DFT results

## CGaTaTi [P63mc]
r2SCAN results
theoretical band gap with SOC: 0.00 eV

## Br5In2V [Fmm2]
r²SCAN+U+rVV10 results
mh* (∥ c): 0.98 m_e
effective hole mass parallel to a: 3.7 m_e
mh* (∥ b): 3.8 m_e